We ran r2SCAN+rVV10//rev-vdW-DF2 on atomic hydrogen on the silicon-terminated (112) face of tetragonal MoSi2 precovered with nitrogen at 7.3 atoms/nm² (in-plane cell area 1.24 nm²) (remark: the same calculation in rev-vdW-DF2 missed its lab check on clean surfaces; the surface itself rearranges; the layer has a lower arrangement that the search missed; may include a further rebuilding of the surface) and found that its formation energy E_f with respect to gaseous H2 is -0.62 eV and its change in adsorbate binding energy from the clean surface (positive = weakened, negative = strengthened) is 0.00 eV. When an interstitial O2 in amorphous InGaZnO_x (In:Ga:Zn = 4:1:1) (located by a void, where at net charge 0 it sits as triplet molecular O2, one O free of metal bonds and the other forming a 2.59 Å In–O bond, electron chemical potential at the CBM, gaseous O2 as reference state) is calculated with HISS (remark: a learned potential made the glass; not checked against measurements, and a related check on crystals missed; without dispersion; one site in one model), the formation energy at charge 0 is 0.79 eV, the formation energy at charge -1 is -0.47 eV and the formation energy at charge -2 is -1.04 eV. When CHCHCCO on Ir(111) is calculated with optB88-vdW//rev-vdW-DF2 (remark: the same calculation in rev-vdW-DF2 missed its lab check), the E_f [CH4(g)/H2O(g)/H2(g) reference] is 4.45 eV. We ran optB88-vdW//rev-vdW-DF2 on Rh(111) with adsorbed BOC(CF3)(CHC(CF3)(O)) (remark: the same calculation in rev-vdW-DF2 missed its lab check) and found that its formation energy referenced to gas-phase BH3, H2O, CH4, HF and H2 is 5.91 eV. When Cp adsorbed on Ni/Si-terminated NiSi(111) precovered with 13.0 Si per nm² (in-plane cell area 1.16 nm²) is calculated with optB88-vdW//rev-vdW-DF2 (remark: the same calculation in rev-vdW-DF2 missed its lab check on clean surfaces), the formation energy referenced to gas-phase CH4 and H2 is 5.13 eV and the change in adsorbate binding energy from the clean surface (positive = weakened, negative = strengthened) is 0.81 eV. We ran RPBE//rev-vdW-DF2 on CHCHC on the mixed hafnium/nitrogen-terminated HfN (100) surface (remark: the same calculation in rev-vdW-DF2 missed its lab check; the program warned about an electronic state) and found that its formation energy referenced to gas-phase CH4 and H2 is 5.18 eV. We ran r2SCAN on a Si monovacancy in the vicinity of the Si0.75Ge0.25(001)/SiO2 interface with Si0.75Ge0.25 biaxially strained to the Si lattice parameter (8.9 Å into the Si0.75Ge0.25 from interface 2, at a site bonded to 1 Ge + 3 Si, Fermi level at the VBM of Si0.75Ge0.25, against Si) (remark: one site in one model; a nearby site is lower; a lower state of another sort isn't counted; not converged with the cell's size; not checked against measurements) and found that its formation energy of the defect with charge q = -1 is 3.88 eV and its formation energy of the defect with charge q = -2 is 4.26 eV. When H interstitial near the Ge(001) interface with GeO2 (2.4 Å into the amorphous GeO2 from interface 1, bonded to 1 O at charge +1, bonded to 1 O at charge -1, Fermi level at the VBM of Ge, against H2 molecules) is calculated with HSE06 (remark: one site in one model; the H stays a proton, with its electrons on the stack's own atoms; not checked against measurements), the formation energy of the defect with charge q = 0 is -0.21 eV and the formation energy of the defect with charge q = -1 is -0.19 eV.